DFT results

LiIr in P6₃/mmc, No. 194 by GGA-PBEsol -> resistivity of a square wire of width 8 nm at 300 K, including spin-orbit coupling 15.4 μΩ-cm
LiPt₂Zn in Fm3̄m, No. 225 by GGA-PBEsol -> resistivity of a square wire of width 8 nm at 300 K, including spin-orbit coupling 21.9 μΩ-cm